First-principles data

Formula, Space group, Functional, Reflectance (450 nm) [%], Reflectance (550 nm) [%], Reflectance (633 nm) [%], Reflectance (650 nm) [%]
D019 Zr₃Al, -, r2SCAN meta-GGA, 57, 55, 55, 55
Ru2TiAl, P4/mmm, r2SCAN meta-GGA, 56, 52, 46, 46
Sc2FePd, P4/mmm, r2SCAN meta-GGA, 42, 49, 58, 59
CoSnAs, P21/c, r2SCAN meta-GGA, 56, 54, 56, 56
Ca₂PtAu, P2₁/m, r2SCAN meta-GGA, 42, 49, 43, 42
Fr₃P, P6₃/mmc, r²SCAN+rVV10, 29, 28, 24, 24
Ag₇Ge, Fm3̄m, r2SCAN meta-GGA, 77, 81, 84, 84
Hf₂Rh₅GaB₂, P4/mbm, r2SCAN meta-GGA, 45, 49, 52, 52
Ag₅Se₂F₂, C2/m, r2SCAN meta-GGA, 29, 25, 17, 16
Al₃Ge, Pm3̄m, r2SCAN meta-GGA, 91, 92, 92, 92
La3Ir4Ga7, C2/m, r2SCAN meta-GGA, 50, 55, 56, 56
AgAu₂Sn₈, C2/m, r2SCAN meta-GGA, 78, 78, 78, 78
Ca₂Zn₃Bi₄, Cmce, r²SCAN+rVV10, 60, 61, 59, 59
NbNiRu₂, P4/mmm, r2SCAN meta-GGA, 67, 66, 66, 66
YAu2Zn2, I4/mmm, r2SCAN meta-GGA, 48, 56, 75, 77
WPtAu, P4/nmm, r2SCAN meta-GGA, 57, 63, 69, 69